Calculated properties

crystal & space group & case & theory & lattice thermal conductivity along c at 300 K by the Boltzmann equation in HSE06 [W/(m K)] \\
\hline
Lu2ZrO5 & Cmcm & temperature: 300 & DFT-HSE06 & 14.19 \\